Calculated properties

barium lanthanum zinc oxide (BaLa$_2$ZnO$_5$) [I4/mcm], temperature: 300, grain: 20 / Boltzmann equation in r²SCAN / isotropic average of the lattice thermal conductivity tensor at 300 K (Boltzmann transport, r2SCAN meta-GGA) 2.57 W/m·K / r2SCAN BTE phonon thermal conductivity κ$_{ph}$ in the direction of poorest heat conduction at 300 K 2.44 W/m·K / κ$_L$,max/κ$_L$,min at 300 K (r2SCAN, BTE) 1.16 / ⟨Γ/ω⟩ (phonon BTE, r2SCAN, 300 K) 3.5 % / fraction of the phonon thermal conductivity carried by interband tunneling at 300 K (r2SCAN BTE) 18 % / lattice contribution to the thermal conductivity κ$_{lat}$ (300 K, 20 nm grains, r2SCAN) 1.6 W/m·K
B8 Ba3 S16 Sr1 [P422], temperature: 300 / Boltzmann equation in r²SCAN / isotropic average of the lattice thermal conductivity tensor at 300 K (Boltzmann transport, r2SCAN meta-GGA) 7.19 W/m·K / κ$_{lat}$ along the lowest-conductivity axis (T = 300 K, r²SCAN) 2.28 W/m·K / κ$_L$,max/κ$_L$,min (r2SCAN, 300 K) 7.5 / r2SCAN average phonon linewidth-to-frequency ratio at 300 K 1.5 %
sodium zinc gallium nitride (NaZnGaN$_2$) [P3m1], temperature: 300 / Boltzmann equation in r²SCAN / isotropic average of the lattice thermal conductivity tensor at 300 K (Boltzmann transport, r2SCAN meta-GGA) 8.91 W/m·K / fraction of the phonon thermal conductivity carried by interband tunneling at 300 K (r2SCAN BTE) 2 %
FePSe [P21/c], temperature: 300 / Boltzmann equation in r²SCAN / isotropic average of the lattice thermal conductivity tensor at 300 K (Boltzmann transport, r2SCAN meta-GGA) 29.69 W/m·K / fraction of the phonon thermal conductivity carried by interband tunneling at 300 K (r2SCAN BTE) 0.0 %
LaOI [P4/nmm] / Boltzmann equation in r²SCAN+D4 / isotropic average of the lattice thermal conductivity tensor at 300 K (Boltzmann transport, r2SCAN meta-GGA) 5.73 W/m·K
B1 C1 Na1 [P6$_3$/mmc] / Boltzmann equation in r²SCAN / isotropic average of the lattice thermal conductivity tensor at 300 K (Boltzmann transport, r2SCAN meta-GGA) 85.43 W/m·K / lattice contribution to the thermal conductivity κ$_{lat}$ (300 K, 50 nm grains, r2SCAN) 41.6 W/m·K
Br1 F2 Y1 [R-3m] / Boltzmann equation in r²SCAN+rVV10 / isotropic average of the lattice thermal conductivity tensor at 300 K (Boltzmann transport, r2SCAN meta-GGA) 2.11 W/m·K / r2SCAN BTE phonon thermal conductivity κ$_{ph}$ in the direction of poorest heat conduction at 300 K 0.93 W/m·K / fraction of the phonon thermal conductivity carried by interband tunneling at 300 K (r2SCAN BTE) 16 % / mean fractional phonon linewidth ⟨Γ/ω⟩ at T = 300 K from vdW-corrected r²SCAN 4.8 % / κ$_L$,max/κ$_L$,min (r2SCAN+vdW, 300 K) 2.9
Rb2PtAs2 [Cmcm] / Boltzmann equation in r²SCAN+rVV10 / isotropic average of the lattice thermal conductivity tensor at 300 K (Boltzmann transport, r2SCAN meta-GGA) 0.61 W/m·K / r2SCAN BTE phonon thermal conductivity κ$_{ph}$ in the direction of poorest heat conduction at 300 K 0.52 W/m·K / κ$_L$,max/κ$_L$,min at 300 K (r2SCAN, BTE) 1.50
radium niobium vanadium nitride (RaNbVN$_4$) [I4mm], temperature: 300 / Boltzmann equation in r²SCAN / isotropic average of the lattice thermal conductivity tensor at 300 K (Boltzmann transport, r2SCAN meta-GGA) 2.89 W/m·K
Br1 La1 N2 Th1 [P3m1], temperature: 300 / Boltzmann equation in r²SCAN / isotropic average of the lattice thermal conductivity tensor at 300 K (Boltzmann transport, r2SCAN meta-GGA) 7.82 W/m·K
beryllium platinum selenide (Be$_3$Pt$_2$Se$_5$) [I-4m2], temperature: 300 / Boltzmann equation in r²SCAN / isotropic average of the lattice thermal conductivity tensor at 300 K (Boltzmann transport, r2SCAN meta-GGA) 28.55 W/m·K
F2 Lu1 Na3 O2 [R-3m], temperature: 300 / Boltzmann equation in r²SCAN / isotropic average of the lattice thermal conductivity tensor at 300 K (Boltzmann transport, r2SCAN meta-GGA) 7.50 W/m·K